Calculated properties

We ran r²SCAN+U on RbCe(SO4)2·H2O (P21/c, No. 14) and found that its net magnetic moment is 0.07 μB per atom.
When Mg5RhPd6 (Immm, No. 71) is calculated with r2SCAN, the field gradient Vzz (Rh) is -1.92 ×10²¹ V/m² and the field gradient's asymmetry (Rh) is 0.70.
We ran r2SCAN on CsTaWO6 (Imma) and found that its mean electron effective mass is 2.00 electron masses.
When Fr2NaMnAs2 (Ibam, No. 72) is calculated with r²SCAN+rVV10, the site moments (Mn) is 3.93 μB and the site moments (As) is -0.12 μB.
When GaPOS3 (P1) is calculated with r2SCAN, the field gradient Vzz (O) is 11.4 ×10²¹ V/m², the field gradient's asymmetry (O) is 0.27, the quadrupole coupling size (O) is 7.03 MHz and the highest NQR line (O) is 2.08 MHz.
We ran r²SCAN+U on CoVAsO6 (P-31c, No. 163) and found that its hole mass (in the ab plane) is 3.7 m_e and its hole mass (along c) is 28 m_e.
When Ba2AuGa7 (P-4m2, No. 115) is calculated with r2SCAN, the colour CIELAB (L*) is 81, the colour CIELAB (a*) is 0.00, the colour CIELAB (b*) is 2 and the colour CIELAB (C*) is 2.
When Na2FeS2 (Ibam, No. 72) is calculated with r2SCAN, the field gradient Vzz (Na) is -0.43 ×10²¹ V/m², the field gradient's asymmetry (Na) is 0.08, the quadrupole coupling size (Na) is 1.08 MHz, the highest NQR line (Na) is 0.541 MHz, the field gradient Vzz (Fe) is -3.87 ×10²¹ V/m² and the field gradient's asymmetry (Fe) is 0.79.
When ordered Mg0.75Zn0.25S (P-43m, No. 215) is calculated with r²SCAN shifted to the HSE06 gap, the onset of direct absorption at 10 per μm is 5.06 eV, the direct absorption at 589 nm is 0.00 per μm and the efficiency of an ideal solar cell 0.5 μm thick by direct absorption is 0.0 %.
When Ba3InBi3 (Pnma) is calculated with r²SCAN+rVV10, the mean Bader basin volume (Ba) is 31.4 Å³, the mean Bader basin volume (In) is 29.2 Å³ and the mean Bader basin volume (Bi) is 53.9 Å³.
When LuNi2Si2 (I4/mmm, No. 139) is calculated with r2SCAN, the resistivity times mean free path along worst axis is 11.5 ×10⁻¹⁶ Ω m².
When MnBPO (Pmc21, No. 26) is calculated with r2SCAN, the electrons per atom (filled shells, O 2p) is 4.7 and the band centre from the Fermi level (filled shells, O 2p) is -6.83 eV.
We ran r2SCAN on Y2PdAl3 (P63/mmc, No. 194) and found that its bulk modulus is 95 GPa.
When SbO(PO4) (P212121, No. 19) is calculated with r2SCAN, the field gradient Vzz (Sb) is 10.6 ×10²¹ V/m², the field gradient's asymmetry (Sb) is 0.52, the quadrupole coupling size (Sb) is 139 MHz, the highest NQR line (Sb) is 39.7 MHz, the field gradient Vzz (P) is 0.95 ×10²¹ V/m² and the field gradient's asymmetry (P) is 0.36.
When Li2PbNpCl8 (P-1, No. 2) is calculated with HSE06, the calculated least direct gap is 2.93 eV.
We ran r²SCAN+U+rVV10 on LiPbCu2Cl6 (C2, No. 5) and found that its mean Bader charge (Li) is 0.90 e, its mean Bader charge (Pb) is 1.36 e, its mean Bader charge (Cu) is 0.84 e and its mean Bader charge (Cl) is -0.66 e.